DFT results

BaRh2In (space group P63/mmc), (10-10) surface, 8.0 Å film
functional: PBEsol+DMFT
largest lasting moment of a d shell in the paramagnet: 0.136 μB
largest instantaneous moment of a d shell: 1.153 μB
mass enhancement of the quasiparticles: 1.197

SnPb6Se4Te3 (space group Cm), neutral vacant Pb site (site 1 of 6), 42-atom simulation cell, with respect to the elemental phases
functional: DFT (LDA)
formation energy: 1.79 eV

Pt2LaGe (space group Cmcm)
functional: DFT-PBEsol
formation energy: -0.99 eV per atom

ZnMg2HgTe4 (space group Pmm2)
functional: PET-OMat-S (machine-learned potential)
volume: 33.8 Å³ per atom

Mg2Rh3In (space group Cmmm)
functional: hybrid DFT (HSE06)
calculated band gap: 0.00 eV

In2YRbCl6 (space group R3), neutral H interstitial defect, 30-atom supercell
functional: DFT-PBEsol
net spin moment of the cell: 1 μB
largest spin moment on one atom: 0.154 μB

In3Te(001) surface (space group Pnma), d_slab = 9.7 Å
functional: DFT-PBEsol
surface energy: 0.31 J/m²

Bi3TiBa(10-10) surface (space group P6_3/mmc), d_slab = 6.5 Å
functional: BEEF-vdW
work function: 3.97 eV

Al2Pd5La(100) surface (space group I4/mmm), d_slab = 10.4 Å
functional: DFT-PBEsol
surface energy: 1.53 J/m²

Ag2BaTe2(010) surface (space group Pnma), d_slab = 6.9 Å
functional: DFT (r2SCAN)
calculated band gap: 1.22 eV

delafossite CoPdO2 (space group R-3m), Te substituting for Co, substitution level 1/7
functional: OFR2
density of states within about 0.4 eV of the Fermi level: 0.449 states/eV per atom

Rh2Sc3Mg3 (space group P-62m), neutral vacant Sc site, 24-atom simulation cell, with respect to the elemental phases
functional: hybrid DFT (HSE06)
remark: doubtful: it includes the strain energy of another functional's geometry
formation energy: 2.99 eV

PtIn6 (space group P4/mmm), Pd substituting for Pt, 1 in 4
functional: DFT (r2SCAN)
substitution energy: 0.25 eV

Cu2CaSi(10-10) surface (space group R-3m), d_slab = 4.7 Å
functional: DFT (r2SCAN)
work function: 3.02 eV

Zn3Fe2V (space group P4/mmm)
functional: hybrid DFT (HSE06)
net magnetic moment: 1.08 μB per atom

Hf4ZrC5 (space group I4/mmm)
functional: PET-OMat-S (machine-learned potential)
remark: without LO-TO splitting
highest zone-center phonon frequency: 600 cm⁻¹

Sn4TaTi (space group I4/mcm)
functional: r2SCAN+SOC
density of states within about 0.4 eV of the Fermi level: 0.574 states/eV per atom

Y2Se2Te (space group Immm), P substituting for Te, substitution level 1/7
functional: GW (G₀W₀@r2SCAN)
remark: doubtful
calculated widest gap near the Fermi level: 1.343 eV

Ni9Ti2Sb (space group P4/mmm), Si substituting for Sb, substitution level 1/4
functional: DFT (LDA)
remark: doubtful: it includes the strain energy of another functional's geometry
substitution energy: -1.53 eV

SnAl3IrY3Ge (space group P3), neutral Ge-on-Al antisite, 27-atom simulation cell, with respect to the elemental phases
functional: hybrid DFT (HSE06)
remark: doubtful: it includes the strain energy of another functional's geometry
formation energy: 0.94 eV

KLiS, (100) film, about 13 Å thick, with Rb for the outermost K
functional: hybrid DFT (HSE06)
calculated smallest direct gap: 3.262 eV

ordered Mg0.5Zn0.5Rh (space group P4/mmm), neutral Rh-on-Mg antisite, 32-atom supercell
functional: DFT (r2SCAN)
density of states within about 0.4 eV of the Fermi level: 0.718 states/eV per atom

Fe5CoNi4 (space group P4/mmm), (110) surface, 7.0 Å film
functional: hybrid DFT (HSE06)
remark: doubtful: it includes the strain energy of another functional's geometry
surface energy: 1.93 J/m²

Mn3GeC (space group Pm-3m)
functional: PBEsol+DMFT
largest lasting moment of a d shell in the paramagnet: 1.018 μB
largest instantaneous moment of a d shell: 2.144 μB

AgCuCs2O2 (space group Fmmm)
functional: PBEsol+U
remark: doubtful: it includes the strain energy of another functional's geometry
energy of mixing from CsAgO and CsCuO in the I4/mmm structure: -5.000 meV/atom

Cd2La2AgKF12 (space group P-6)
functional: DFT-PBEsol
mean electron effective mass: 0.54 electron masses

Mg3Pb5S8 (space group Amm2), neutral S vacancy (site 2 of 6), 32-atom cell, from the pure elements
functional: PET-OMAD-S (machine-learned potential)
formation energy: 2.76 eV

GaCuLaMg (space group F-43m), In substituting for Mg, substitution level 1/8
functional: PET-OMat-S (machine-learned potential)
substitution energy: -0.20 eV

Zn3Zr2(001) surface (space group Cmcm), d_slab = 6.3 Å
functional: hybrid DFT (HSE06)
remark: doubtful: it includes the strain energy of another functional's geometry
surface energy: 1.67 J/m²

Ru2NdGe2(100) surface (space group I4/mmm), d_slab = 4.2 Å
functional: MACE-MPA-0 (machine-learned potential)
surface energy: 1.54 J/m²

VMo2CrO6 (space group R3), Nb substituting for Cr, 1 in 4
functional: DFT (r2SCAN)
remark: doubtful: the moment doesn't fit the electron count, so bands are partly filled on this k-mesh
calculated gap between filled and empty levels: 0.000 eV

Al5PtCo2Ru2 (space group P4mm), neutral vacant Co site (14-fold site), 40-atom simulation cell, with respect to the elemental phases
functional: PET-OMat-S (machine-learned potential)
formation energy: 1.27 eV